{"formula": "non-crystalline Si₃N₄ with 4.3 surface NH₂ and 4.3 surface NH per square nanometer", "case": "reaction toluidine → C7H8N* + H* (by N-H scission, opening one of the surface's Si-N bonds; toluidine = p-toluidine), 1.16 nm² cell, gas at 10 Pa", "xc": "transition-state theory on HSE06-D3(BJ)//r2SCAN+rVV10", "remark": "r2SCAN+rVV10 missed its lab check on sticking probabilities; its edge-sharing tetrahedra may be unusually reactive; one patch of a glass that a learned potential made; the slab has a lower form", "log10 of the net rate per site in s⁻¹ at 150 °C, ignoring competing reactions": -9.6, "log10 of the net rate per site in s⁻¹ at 250 °C, ignoring competing reactions": -8.1, "log10 of the net rate per site in s⁻¹ at 350 °C, ignoring competing reactions": -7.1, "log10 of the net rate per site in s⁻¹ at 450 °C, ignoring competing reactions": -6.4}
{"formula": "amorphous SiO₂ with 4.1 OH per 100 Å² of surface", "case": "reaction [C4H10O2Si]H* + MoCl5 → [C4H10O2Si]MoCl4* + HCl at a full inhibitor layer of butyltrihydroxysilane (bound by Si(nBu)(OH)3 + H* → SiC4H11O2* + H2O; 2.8 per nm²), less one molecule per cell,, 1.45 nm² cell, gas at 10 Pa", "xc": "transition-state theory on optB88-vdW//r2SCAN+rVV10", "remark": "not checked against measurements; an unconfirmed saddle; one patch of a glass that a learned potential made; the separated products may be too high; the slab has a lower form; with estimated vibrations", "log10 of the net rate per site in s⁻¹ at 250 °C, ignoring competing reactions": 3.4, "log10 of the net rate per site in s⁻¹ at 400 °C, ignoring competing reactions": 2.9, "log10 of the net rate per site in s⁻¹ at 550 °C, ignoring competing reactions": 2.3}